Computed values

1. Cs2TiW3O12 (R-3m, #166): r²SCAN O 2p electron count per atom (filled states) 4.9, DOS-weighted average of E − E_VBM over occupied O 2p states -2.25 eV
2. ZnMnZrS4 (Imma, #74): r²SCAN Zn 3d electron count per atom (filled states) 10, barycentre of the filled part of the Zn 3d band referenced to the Fermi energy -7.28 eV, Mn 3d electron count per atom (filled states) 5.3, barycentre of the filled part of the Mn 3d band referenced to the Fermi energy -2.93 eV, Zr 4d electron count per atom (filled states) 2.5, S 3p electron count per atom (filled states) 4.9
3. Ti4ZnSiN2 (P-6m2, #187): r²SCAN N 2p electron count per atom (filled states) 4.1, barycentre of the filled part of the N 2p band referenced to the Fermi energy -5.68 eV
4. Cr2IrTe6 (C2/m, #12): r²SCAN+rVV10 Cr 3d electron count per atom (filled states) 4.9, barycentre of the filled part of the Cr 3d band referenced to the Fermi energy -1.91 eV, Ir 5d electron count per atom (filled states) 8.1, barycentre of the filled part of the Ir 5d band referenced to the Fermi energy -2.79 eV, Te 5s electron count per atom (filled states) 1.8, barycentre of the filled part of the Te 5s band referenced to the Fermi energy -11.20 eV
5. BaZrS3 (C2/m): r²SCAN+rVV10 Ba 5p electron count per atom (filled states) 6.0, DOS-weighted average of E − E_VBM over occupied Ba 5p states -12.63 eV, Zr 4d electron count per atom (filled states) 2.7, S 3p electron count per atom (filled states) 4.9, DOS-weighted average of E − E_VBM over occupied S 3p states -2.17 eV
6. La3Ni2Sn7 (Cmmm): r²SCAN La 5d electron count per atom (filled states) 2.3, barycentre of the filled part of the La 5d band referenced to the Fermi energy -2.42 eV, La 4f electron count per atom (filled states) 0.2, barycentre of the filled part of the La 4f band referenced to the Fermi energy -1.40 eV, Ni 3d electron count per atom (filled states) 8.9, barycentre of the filled part of the Ni 3d band referenced to the Fermi energy -2.09 eV
7. WNi6Zn (P4/mmm, #123): r²SCAN W 5d electron count per atom (filled states) 5.1, barycentre of the filled part of the W 5d band referenced to the Fermi energy -4.14 eV, Ni 3d electron count per atom (filled states) 8.9, barycentre of the filled part of the Ni 3d band referenced to the Fermi energy -2.32 eV, Zn 3d electron count per atom (filled states) 10, barycentre of the filled part of the Zn 3d band referenced to the Fermi energy -7.47 eV
8. Na3H2F (C2/c): r²SCAN H 1s electron count per atom (filled states) 1.6, DOS-weighted average of E − E_VBM over occupied H 1s states -0.79 eV, F 2p electron count per atom (filled states) 5.8, DOS-weighted average of E − E_VBM over occupied F 2p states -3.77 eV
9. Ta14WFe (Cmmm, #65): r²SCAN Ta 5d electron count per atom (filled states) 4.0, barycentre of the filled part of the Ta 5d band referenced to the Fermi energy -1.85 eV, W 5d electron count per atom (filled states) 5.1, barycentre of the filled part of the W 5d band referenced to the Fermi energy -2.04 eV, Fe 3d electron count per atom (filled states) 6.7, barycentre of the filled part of the Fe 3d band referenced to the Fermi energy -2.03 eV
10. Dy2GeO5 (C2/c, #15): r²SCAN O 2p electron count per atom (filled states) 5.0, DOS-weighted average of E − E_VBM over occupied O 2p states -1.78 eV
11. RbNa2PSe4 (P-421c): r²SCAN+rVV10 Rb 4p electron count per atom (filled states) 6.0, DOS-weighted average of E − E_VBM over occupied Rb 4p states -10.39 eV, P 3p electron count per atom (filled states) 2.9, Se 4p electron count per atom (filled states) 4.8, DOS-weighted average of E − E_VBM over occupied Se 4p states -1.78 eV
12. Ba3Sn2O7 (Cmmm, #65): r²SCAN+rVV10 O 2p electron count per atom (filled states) 5.2, DOS-weighted average of E − E_VBM over occupied O 2p states -1.67 eV
13. MgPd2Au8 (Immm, #71): r²SCAN Pd 4d electron count per atom (filled states) 9.5, barycentre of the filled part of the Pd 4d band referenced to the Fermi energy -2.32 eV, Au 5d electron count per atom (filled states) 9.8, barycentre of the filled part of the Au 5d band referenced to the Fermi energy -4.26 eV
14. C6H6Cl2N4O2 (P-1): r²SCAN+rVV10 N 2p electron count per atom (filled states) 3.7, DOS-weighted average of E − E_VBM over occupied N 2p states -3.85 eV, Cl 3p electron count per atom (filled states) 5.0, DOS-weighted average of E − E_VBM over occupied Cl 3p states -2.75 eV
15. Ca2Pt3ZnGa4 (P-4m2, #115): r²SCAN Ga 4p electron count per atom (filled states) 2.5, barycentre of the filled part of the Ga 4p band referenced to the Fermi energy -3.32 eV
16. V12MnGa3 (Pmmm, #47): r²SCAN Ga 4p electron count per atom (filled states) 2.7, barycentre of the filled part of the Ga 4p band referenced to the Fermi energy -2.92 eV